First-principles data

Q: What does rVV10 give for lead mercury zinc telluride (PbHg2ZnTe4) (Pmm2)?
A: The E_f is -0.13 eV/atom.

Q: What does MS2 give for KNaO (Cmce) (remark: doubtful: it includes the strain energy of another functional's geometry)?
A: The E_f is -1.09 eV/atom.

Q: What does HSE06 hybrid DFT give for 2H-YCuO2 (P63/mmc)?
A: The E_f is -2.59 eV/atom.

Task: estimate the MACE-MPA-0 (machine-learned potential) result for MgCu2SnSSe3 (Cm).
Answer: E_f -0.54 eV/atom

Q: What does optPBE-vdW give for intermetallic Pd3Pt2AuIn6 (Immm)?
A: The E_f is -0.36 eV/atom.

Task: estimate the DFT (PBEsol) result for intermetallic VPtGa (P6_3/mmc) (remark: not the ground state; doubtful).
Answer: E_f -0.48 eV/atom

Task: estimate the DFT (PBEsol) result for Ge4Si3C (Pm).
Answer: E_f 0.29 eV/atom

Q: What does PET-MAD-S 1.6 (machine-learned potential) give for lanthanum aluminum gallium nitride (LaAl2GaN4) (Pmm2)?
A: The E_f is -1.16 eV/atom.

Q: What does DFT (PBEsol) give for ScPO4 (Cmmm)?
A: The E_f is -2.54 eV/atom.

Task: estimate the revTPSS result for intermetallic TiRhCuSn (F-43m).
Answer: E_f -0.53 eV/atom

Task: estimate the DFT-LDA result for intermetallic InTiPt6 (P4/mmm).
Answer: E_f -0.69 eV/atom

Q: What does r2SCAN meta-GGA give for WAu5 (Cmmm)?
A: The E_f is 0.40 eV/atom.

Q: What does mBEEF give for BaPtSnSi2 (I4mm)?
A: The E_f is -0.59 eV/atom.

Q: What does DFT (PBEsol) give for Ba4H4AtCl3 (I4mm)?
A: The E_f is -1.52 eV/atom.

Q: What does r2SCAN meta-GGA give for HfSnGe2O8 (P2/m)?
A: The E_f is -2.25 eV/atom.

Task: estimate the DFT (PBEsol) result for CdHgZn2Te4 (Amm2).
Answer: E_f -0.32 eV/atom